- TlCeBr4 (space group C2/c): r2SCAN+U electrons per atom (filled shells, Br 4p) 5.4, band centre from the valence band top (filled shells, Br 4p) -2.16 eV
- Ca<sub>3</sub>Pt<sub>2</sub>Ga<sub>2</sub> (space group Pbcm): r2SCAN plasma frequency 2.12 eV, rms Fermi velocity 3.34 ×10⁵ m/s, resistivity times mean free path 39.3 ×10⁻¹⁶ Ω m², lowest plasma frequency 1.33 eV, highest plasma frequency 2.79 eV, resistivity times mean free path along best axis 25.3 ×10⁻¹⁶ Ω m²
- BaP<sub>3</sub> (space group C2/m): r2SCAN+rVV10 hole mass (along b) 0.42 m_e, hole mass (at 3° from c) 1.9 m_e, hole mass (at 3° from the normal to the bc plane) 3.0 m_e
- KLi<sub>4</sub>TlBi<sub>2</sub> (space group P4/mmm): HSE06 calculated least direct gap 0.34 eV, calculated band gap with spin-orbit coupling 0.00 eV
- Tl<sub>2</sub>BeGeTe<sub>4</sub> (space group I-42m): HSE06 calculated band gap 0.8 eV
- SrPt<sub>4</sub>B<sub>4</sub> (space group I4/m): r2SCAN mean Bader charge (Sr) 1.46 e, mean Bader charge (Pt) -0.80 e, mean Bader charge (B) 0.43 e
- YAsOSe<sub>2</sub> (space group P4/nmm): r2SCAN+rVV10 electrons per atom (filled shells, Y 4d) 1.3, band centre from the valence band top (filled shells, Y 4d) -3.87 eV, electrons per atom (filled shells, As 4s) 1.9, band centre from the valence band top (filled shells, As 4s) -10.81 eV, electrons per atom (filled shells, As 4p) 2.4, band centre from the valence band top (filled shells, As 4p) -3.94 eV
- AgN2HO6 (space group C2/c): r2SCAN+rVV10 electron density of states mass 12 m_e, effective density of conduction states at 300 K 1e+21 per cm³, distance to the next conduction band 0.00 eV, hole mass 3.2 m_e, hole density of states mass 6.3 m_e, effective density of valence states at 300 K 3.9e+20 per cm³